Simulation summary

With r2SCAN meta-GGA, we obtain for a dilute solid solution of vanadium in C15 TaCo2 in Fd-3m, no. 227 (remark: it replaces Ta) an enthalpy of dissolution per solute atom at saturation of 0.03 eV, a solute misfit volume of -3.1 Å³ per solute atom and an impurity magnetic moment of 1.6 μ_B.

Calculations on a neutral vacant Cr site in LaCr2Al20 in Fd-3m, no. 227 (Cr-rich) with r2SCAN meta-GGA yield an unrelaxed formation energy E_f of 1.45 eV and a change in total magnetization of -3.1 μ_B.

Calculations on a vacant Se site in Ag2Al2TeSe3 in C2, no. 5 (site 4c at 0.25 0.27 0.71, in the growth that favours it most) with r2SCAN+rVV10 with HSE06 band edges yield a formation energy for E_F in the middle of the band gap of 1.76 eV.

Calculations on a vacant Se site in In2Te2Se in Cc, no. 9 with r2SCAN+rVV10 with HSE06 band edges yield an E(0/1-) - E_VBM of 1.48 eV, an E_CBM - E(0/1-) of 0.21 eV, an E(1-/2-) - E_VBM of 1.55 eV and an E_CBM - E(1-/2-) of 0.14 eV.

With r2SCAN+rVV10, we obtain for C12H18Al2Cl6S2 in C2/c, no. 15 an enthalpy of formation of -0.46 eV atom⁻¹.

Calculations on the pyrite-type ZnSe2 (100) surface in Pa-3, no. 205 (Se termination above Zn) with r2SCAN meta-GGA yield an outward relaxation of surface Se atoms relative to the slab center of 0.11 angstrom.

With HSE06 hybrid DFT, we obtain for a vacant Bi site in Ag3BiS3 in P2_1/c, no. 14 an E(1-/3-) - E_VBM of 1.44 eV and an E_CBM - E(1-/3-) of 0.44 eV.

Calculations on Zn on Te's site in MgZnTe2 in I-42d with r2SCAN+rVV10 with HSE06 band edges yield a no. of unpaired electrons for defect charge +2 of 0.00, a no. of unpaired electrons for defect charge +1 of 1, a no. of unpaired electrons for defect charge 0 of 0.00, a no. of unpaired electrons for defect charge -1 of 1 and a no. of unpaired electrons for defect charge -2 of 0.00.

Calculations on O vacancy in alpha-quartz SiO2 in P3221 (in the growth that favours it most) with r2SCAN with HSE06 band edges (remark: further charges may be stable) yield a formation energy for E_F in the middle of the band gap of 1.08 eV.

With r2SCAN meta-GGA, we obtain for the (01-12) surface of corundum-type In2O3 in R-3c (ending in O over In) an outward relaxation of surface O atoms relative to the slab center of -0.03 angstrom.

With HSE06 hybrid DFT, we obtain for substitutional Ge on the Si site adjacent to substitutional C on the N site in beta-Si3N4 a total magnetisation (charge state +1) of 0 μ_B, a total magnetisation (charge state 0) of 1 μ_B and a total magnetisation (charge state -1) of 0 μ_B.

With HSE06 hybrid DFT, we obtain for the Ba4Sn3O10 (010) surface in Cmce, no. 64 (O termination above Ba and Sn, from the bulk band edges) an electron affinity of 0.68 eV.